[r2SCAN] silicon carbide [F-43m, #216], (001)[100] shear loading, all other σ_ij = 0 (remark: past the peak, where the crystal may have given way): bond distance r_Si–C (bond with the largest elongation, shear strain 36.8%) = 1.983 angstrom